First-principles data

Formula	Space group	Method	Result
Sc6BiSb3As2	C2/m	DFT-r2SCAN	average Bader charge of Sc 1.61 e; average Bader charge of Bi -1.45 e; average Bader charge of Sb -1.56 e; average Bader charge of As -1.76 e
Ta-Zn compound Ta3Zn	P4/mmm	DFT-r2SCAN	average Bader charge of Ta 0.23 e; average Bader charge of Zn -0.68 e
double perovskite Ba2SmSbO6	-	DFT-r2SCAN	average Bader charge of Ba 1.59 e; average Bader charge of Sm 2.17 e; average Bader charge of Sb 3.05 e; average Bader charge of O -1.40 e
Rb3KNa2Br6 (rubidium potassium sodium bromide)	C2/m	r²SCAN+rVV10	average Bader charge of Rb 0.83 e; average Bader charge of K 0.83 e; average Bader charge of Na 0.89 e; average Bader charge of Br -0.85 e
Y5Ta2O12 (yttrium tantalum oxide)	C2/m	DFT-r2SCAN	average Bader charge of Y 2.25 e; average Bader charge of Ta 2.75 e; average Bader charge of O -1.40 e
YRuB4	Pbam	DFT-r2SCAN	average Bader charge of Y 1.81 e; average Bader charge of Ru 0.03 e; average Bader charge of B -0.46 e
K2NaTlP2 (potassium sodium thallium phosphide)	Ibam	r²SCAN+rVV10	average Bader charge of K 0.76 e; average Bader charge of Na 0.80 e; average Bader charge of Tl 0.34 e; average Bader charge of P -1.33 e
Sr4Cu3In	Pmm2	DFT-r2SCAN	average Bader charge of Sr 1.23 e; average Bader charge of Cu -1.21 e; average Bader charge of In -1.30 e
Cs2Na2B10O17	C2/c	DFT-r2SCAN	average Bader charge of Cs 0.90 e; average Bader charge of Na 0.90 e; average Bader charge of B 2.43 e; average Bader charge of O -1.64 e
Mg-Ga-Sn compound Mg6Ga3Sn	P2_1/c	DFT-r2SCAN	average Bader charge of Mg 1.42 e; average Bader charge of Ga -2.13 e; average Bader charge of Sn -2.14 e
LiMnFeF6 (lithium manganese iron fluoride)	P321	r²SCAN+U	average Bader charge of Li 0.93 e; average Bader charge of Mn 1.69 e; average Bader charge of Fe 2.12 e; average Bader charge of F -0.79 e
LaPdAuSn2	I-4m2	DFT-r2SCAN	average Bader charge of La 1.59 e; average Bader charge of Pd -0.73 e; average Bader charge of Au -0.94 e; average Bader charge of Sn 0.04 e
Rb2KYF6	P21/c	DFT-r2SCAN	average Bader charge of Rb 0.91 e; average Bader charge of K 0.89 e; average Bader charge of Y 2.36 e; average Bader charge of F -0.84 e
Rb2YAcS4 (rubidium yttrium actinium sulfide)	P2/m	r²SCAN+rVV10	average Bader charge of Rb 0.80 e; average Bader charge of Y 2.05 e; average Bader charge of Ac 2.05 e; average Bader charge of S -1.43 e
CaNiRuB2 (calcium nickel ruthenium boride)	I-4m2	DFT-r2SCAN	average Bader charge of Ca 1.44 e; average Bader charge of Ni -0.10 e; average Bader charge of Ru -0.47 e; average Bader charge of B -0.43 e
ZrRuGa	P-62m	DFT-r2SCAN	average Bader charge of Zr 1.54 e; average Bader charge of Ru -1.40 e; average Bader charge of Ga -0.14 e
BiCu2O2(AsO4)	Pnma	r²SCAN+U	average Bader charge of Bi 2.00 e; average Bader charge of Cu 1.23 e; average Bader charge of As 2.81 e; average Bader charge of O -1.21 e
CoFeAlO4 (cobalt iron aluminum oxide)	P4_1	r²SCAN+U	average Bader charge of Co 1.39 e; average Bader charge of Fe 1.93 e; average Bader charge of Al 2.56 e; average Bader charge of O -1.47 e
Ti4W2Al3C3	C2/c	DFT-r2SCAN	average Bader charge of Ti 1.43 e; average Bader charge of W 0.14 e; average Bader charge of Al -0.16 e; average Bader charge of C -1.84 e
Sc-Pt-Ga compound Sc6Pt5Ga	P2/m	DFT-r2SCAN	average Bader charge of Sc 1.65 e; average Bader charge of Pt -1.83 e; average Bader charge of Ga -0.74 e
Sr2MnPaO6 (strontium manganese protactinium oxide)	I4/mmm	r²SCAN+U	average Bader charge of Sr 1.65 e; average Bader charge of Mn 1.85 e; average Bader charge of Pa 2.84 e; average Bader charge of O -1.33 e
Ti3CoN (titanium cobalt nitride)	Cmcm	DFT-r2SCAN	average Bader charge of Ti 1.29 e; average Bader charge of Co -2.00 e; average Bader charge of N -1.87 e
CaLaMnRuO6	Pc	r²SCAN+U	average Bader charge of Ca 1.61 e; average Bader charge of La 2.16 e; average Bader charge of Mn 1.62 e; average Bader charge of Ru 2.02 e; average Bader charge of O -1.24 e
PuCBr	C2/m	r²SCAN+rVV10	average Bader charge of Pu 1.72 e; average Bader charge of C -1.07 e; average Bader charge of Br -0.65 e